MEAM (force field) predicts that Ni3Pd (Pmmn) has a Debye temperature ΘD from the average sound velocity of 405.9 K.

r2SCAN predicts that face-centered cubic cobalt metal has a Debye temperature ΘD from the average sound velocity of 523.8 K. When Co (Fm-3m) is measured, the Debye temperature is 410 K (cubic).

GFN1-xTB (tight binding) gives orthorhombic Al4PAs3 (Pmm2) a Debye temperature ΘD from the average sound velocity of 353.0 K.

PBEsol gives cubic titanium(II) chloride (TiCl2) (Fm-3m) a Debye temperature ΘD from the average sound velocity of 388.1 K.

PET-OMat-S (machine-learned potential) predicts that monoclinic NaLiNbO2 (Cm) has a Debye temperature ΘD from the average sound velocity of 418.3 K.

PBEsol predicts that tetragonal Al2NP (P-4m2) has a Debye temperature ΘD from the average sound velocity of 622.1 K.

GFN1-xTB (tight binding) predicts that orthorhombic Ga2PAs (Pmn21) has a Debye temperature ΘD from the average sound velocity of 316.1 K.

PBEsol gives bct elemental tin (I4/mmm) a Debye temperature ΘD from the average sound velocity of 150.8 K. Measurements on Sn (I41/amd) find a Debye temperature of 200 K (low-temperature value).

PET-OMat-S (machine-learned potential) gives orthorhombic Sn4CSi3 (Pmm2) a Debye temperature ΘD from the average sound velocity of 292.3 K.

PBEsol gives IrMo2Al (P4/mmm) a Debye temperature ΘD from the average sound velocity of 417.8 K.

r2SCAN+rVV10 predicts that monoclinic YSc2AlN4 (P2/m) has a Debye temperature ΘD from the average sound velocity of 795.3 K.

PBE gives cubic perovskite potassium trifluoronickelate a Debye temperature ΘD from the average sound velocity of 442.1 K. Measurements on KNiF3 (Pm-3m) find a Debye temperature of 478 K (cubic perovskite, 298 K, from elastic constants, from Hill-average sound velocities, ultrasonic pulse).

r2SCAN predicts that L10 titanium monoaluminide (keeping the TiGa lattice) has a Debye temperature ΘD from the average sound velocity of 600.0 K.

MACE-MPA-0 (machine-learned potential) gives orthorhombic In2BP2As (Imm2) a Debye temperature ΘD from the average sound velocity of 282.2 K.

PBEsol predicts that orthorhombic WSi (Cmmm) has a Debye temperature ΘD from the average sound velocity of 364.1 K.

PET-OMat-S (machine-learned potential) gives monoclinic In3PAsSb (Cm) a Debye temperature ΘD from the average sound velocity of 230.1 K.